First-principles data

Sr4La3Pd17 [#215] by DFT (r2SCAN) => E_form -0.68 eV/atom